{"compound": "bare Pt(111)", "system": "recoil ejection of Pt from the surface, kick 25° from the outward normal at a random open azimuth to the Pt atom, which has 9 Pt-Pt bonds to the surface and is outermost, 0.80 nm² cell at 0 K, one trajectory after a recoil of 10.52 eV", "method": "r²SCAN molecular dynamics", "normal kinetic energy of the Pt atom at 19.34 fs [eV]": 8.13, "normal kinetic energy of the Pt atom at 37.03 fs [eV]": 7.47, "normal kinetic energy of the Pt atom at 55.63 fs [eV]": 6.59, "normal kinetic energy of the Pt atom at 75.39 fs [eV]": 5.37, "normal kinetic energy of the Pt atom at 100.47 fs [eV]": 3.81, "normal kinetic energy of the Pt atom at 128.18 fs [eV]": 2.54}